Calculated properties

[r2SCAN+rVV10] bare In0.5Ga0.5As(110), etch step *Ga + *AsH2 + HF(g) → *Ga-F + AsH3(g) (HF turning AsH2 into AsH3, with its F going to Ga; once the site has reacted with 2 HF), 1.46 nm² cell (remark: the alloy is an ordered stand-in; the saddle covers only a later part of the step): Ga-F distance at the transition state (a bond that the reaction forms) = 1.93 Å, As-H distance at the transition state (a bond that the reaction forms) = 1.74 Å, scissile F–H bond length in the transition structure = 1.17 angstrom, scissile As–In bond length in the transition structure = 2.65 angstrom, scissile As–Ga bond length in the transition structure = 4.20 angstrom, TS imaginary frequency (lower bound) = 200 1/cm